Gd5NiPb3 in P63/mcm was studied in r2SCAN, where its net magnetization equals 0.00 μB/atom. Mn2FeGaN in C2/m was studied in r2SCAN, where its V/N equals 12.0 Å3/atom. Pd3TlO4 in #225 was studied in PBE, where its V/N equals 14.3 Å3/atom. In experiments on VI2 (P-3m1), the density is 5 g/cm³ (273 K) and the cohesive energy is 3.4 eV per atom (heats of formation). VI2 in P2/m was studied in r2SCAN+rVV10, where its density equals 5.34 g/cm3, its E_compound − E_competing phases equals 42 meV per atom and its atomization energy per atom equals 3.42 eV/atom.